r²SCAN predicts that a Sb dopant on a Ge site (Sb$_{Ge}$) (next to 1 Ge and 3 Si) in ordered Ge$_{1.5}$Si$_{3.5}$C (space group P3m1, No. 156) (on 1 of 12 sublattice sites) has a lattice constant a of 3.658 Å, a lattice constant c of 18.22 Å, a mean distance from the doped site to its 4 nearest neighbours of 2.521 Å and a change in volume per atom of 1.437 %.
PBEsol predicts that a Ti dopant on a Sn site (Ti$_{Sn}$) in ilmenite-type calcium tin oxide (on 1 of 8 sublattice sites) has a substitution energy of -4.00 eV.
HSE06 predicts that a neutral vacant Li site (Va$_{Li}$) in CsLiTlBi (space group R3m, No. 160) (supercell size: 32 atoms) has a calculated widest gap near the Fermi level of 0.602 eV and a calculated gap between filled and empty levels of 0.000 eV.
LDA gives the (11$\bar{2}$0) face of GaBNP (space group P3m1, No. 156) (thickness t = 4.8 Å) an ionization potential of 5.71 eV.
r²SCAN predicts that the (110) surface of Ag3Al5 (space group P4/mmm) (10.1 Å film) has a density of states within about 0.2 eV of the Fermi level of 0.354 states/eV per atom.
SOGGA11-X gives Ga$_{13}$Pb$_2$Al$_{10}$N$_{25}$ (space group P1, No. 1) (pair in the far arrangement) a calculated widest gap near the Fermi level of 2.547 eV and a calculated gap between filled and empty levels of 2.477 eV.
r²SCAN predicts that a (10$\bar{1}$0)-cut slab of La$_2$Ir (~11 Å thick) has a calculated band gap of 0.00 eV.
PBEsol predicts that a neutral vacant Y site (Va$_{Y}$) in YAlSi$_2$ (space group P$\bar{3}$m1, No. 164) (supercell size: 32 atoms) (remark: doubtful) has a density of states within about 0.4 eV of the Fermi level of 0.264 states/eV per atom.